Q: What does DFT-r2SCAN give for Zr (No. 194)?
A: The net magnetization is 0.00 μB/atom.

Q: What does r2SCAN+rVV10 give for TiWO2(PO4)2 (No. 1)?
A: The net magnetization is 0.00 μB/atom.

Task: estimate the DFT-r2SCAN result for Ba7Mg (P4/mmm).
Answer: net magnetization 0.04 μB/atom

Q: What does r2SCAN+rVV10 give for (NO)(ClF2) (No. 8)?
A: The net magnetization is 0.00 μB/atom.

Q: What does DFT-r2SCAN give for copper beryllium scandium sulfide (CuBeScS3) (No. 160)?
A: The net magnetization is 0.00 μB/atom.

Q: What does r2SCAN+rVV10 give for CsOH (Cmc21)?
A: The net magnetization is 0.00 μB/atom.

Q: What does r2SCAN+rVV10 give for ClF (No. 14)?
A: The net magnetization is 0.00 μB/atom.

Task: estimate the DFT-r2SCAN result for the Lu-Ni-Ga compound LuNiGa2 (No. 63).
Answer: net magnetization 0.00 μB/atom

Task: estimate the DFT-r2SCAN result for NbSiO3(PO4) (P21).
Answer: net magnetization 0.00 μB/atom

Q: What does HSE06+D3 give for beta-ZrNCl?
A: The net magnetization is 0.00 μB/atom.

Task: estimate the DFT-r2SCAN result for Er3TlB (Pm-3m) (remark: 4f moments left out).
Answer: net magnetization 0.00 μB/atom

Q: What does DFT-r2SCAN give for the La-Cd-Tl compound LaCdTl (No. 186)?
A: The net magnetization is 0.00 μB/atom.

Q: What does DFT-HSE06 give for Tl2Se3(PF6)2 (P1)?
A: The net magnetization is 0.00 μB/atom.

Q: What does DFT-PBEsol give for MgPd2Sn2 (P-3m1)?
A: The net magnetization is 0.00 μB/atom.

Task: estimate the DFT (LDA) result for Hf2HgB2Te (P3m1).
Answer: net magnetization 0.00 μB/atom

Q: What does DFT-r2SCAN give for lanthanum rhodium germanide (LaRhGe) (No. 62)?
A: The net magnetization is 0.00 μB/atom.

Q: What does r2SCAN+rVV10 give for Cs2PtI6 (I4mm)?
A: The net magnetization is 0.00 μB/atom.

Task: estimate the r2SCAN+rVV10 result for LuSe3 (Cmcm).
Answer: net magnetization 0.00 μB/atom

Task: estimate the DFT (LDA) result for AgIBr (No. 2).
Answer: net magnetization 0.00 μB/atom

Q: What does DFT-r2SCAN give for the Ti-W-Tc compound TiWTc2 (No. 225)?
A: The net magnetization is 0.00 μB/atom.

Task: estimate the DFT-r2SCAN result for Na5Ge(PO4)3 (No. 155).
Answer: net magnetization 0.00 μB/atom

Task: estimate the DFT-r2SCAN result for MgSb2Te4 (R-3m).
Answer: net magnetization 0.00 μB/atom

Q: What does r2SCANh give for GaPO4 (C2221)?
A: The net magnetization is 0.00 μB/atom.

Q: What does r2SCAN+rVV10 give for Ge2As (R-3m)?
A: The net magnetization is 0.00 μB/atom.